Simulation summary

| compound | space group | system | method | remark | result |
|---|---|---|---|---|---|
| Ga₄GeSb₂Se | I4̄2m, tetragonal | Ag in an interstitial position (Agᵢ) | a hydrogen-like model (on r2SCAN's band mass) | a hydrogen-like estimate | defect donor level below the conduction band edge 0.00 eV; energy separation between the deepest defect level and the nearest band edge 0.00 eV |
| monoclinic Y₄Al₂O₉ | - | Co incorporated on the Al sublattice (CoAl) | r2SCAN, against HSE06's band edges | - | defect donor level below the conduction band edge 4.25 eV; defect acceptor level above the valence band edge 3.36 eV; energy separation between the deepest defect level and the nearest band edge 2.67 eV; defect emission peak energy 2.30 eV; classical carrier capture barrier ΔE_b 1.24 eV |
| Cd₂SnSiAs₄ | I4̄, tetragonal | Sb incorporated on the Si sublattice (SbSi) | a hydrogen-like model (on r2SCAN+rVV10's band mass) | a hydrogen-like estimate | defect donor level below the conduction band edge 0.00 eV; energy separation between the deepest defect level and the nearest band edge 0.00 eV |
| pyrochlore-type Sc₂Si₂O₇ | - | F in an interstitial position (Fᵢ) | r2SCAN, against HSE06's band edges | - | defect donor level below the conduction band edge 3.99 eV; energy separation between the deepest defect level and the nearest band edge 1.68 eV; defect acceptor level above the valence band edge 1.68 eV |
| Bi7RhBr8 | P21/c | interstitial Li | r2SCAN+rVV10, against HSE06's band edges | - | defect donor level below the conduction band edge 0.28 eV; defect acceptor level above the valence band edge 1.03 eV; energy separation between the deepest defect level and the nearest band edge 0.28 eV |
| beta-Ga₂O₃ | C2/m, monoclinic | Rh incorporated on the Ga sublattice (RhGa) | r2SCAN, against HSE06's band edges | - | defect donor level below the conduction band edge 2.38 eV; energy separation between the deepest defect level and the nearest band edge 1.80 eV |
| ordered In₁.₅Al₀.₅O₃ | R3̄, rhombohedral | S in an interstitial position (Sᵢ) | r2SCAN, against HSE06's band edges | - | defect donor level below the conduction band edge 1.34 eV; energy separation between the deepest defect level and the nearest band edge 1.61 eV |
| calciotantite (CaTa₄O₁₁) | - | N incorporated on the O sublattice (NO) | r2SCAN, against HSE06's band edges | - | defect donor level below the conduction band edge 2.76 eV; defect acceptor level above the valence band edge 2.35 eV; energy separation between the deepest defect level and the nearest band edge 2.35 eV |